Calculated properties

## a-InGaZnO4 model prepared by cooling at 270 K/ps, Zn atom (neighbours O at 1.98, 2.03, 2.07, 2.16 and 2.45 Å; nearest metal Ga at 2.91 Å; 2.51 Å from the defect) at interstitial H (charge +1; as a hydroxyl; nearest metals In at 2.5 Å, Zn at 2.5 Å, Zn at 2.7 Å, Zn at 2.7 Å and In at 2.7 Å)
LAK on r2SCAN geometries results
remark: such values missed their lab check; a learned potential made the glass
quadrupole coupling C_Q of ⁶⁷Zn: -16.5 MHz
field-gradient asymmetry η: 0.32

## SiO2, recoiling O atom, α-quartz form, 0 K, 180-atom system, one knock-on event transferring 22.6 eV in the [0.45 0.55 -1 -0.62] direction to an atom with 2 bonded Si neighbours, aimed 48° away from one, initial line of flight missing the O site 4.5 Å ahead by 0.6 Å
DFT-r2SCAN results
remark: not checked against measurements
potential energy over the perfect crystal's (at the trajectory's highest frame): 16.37 eV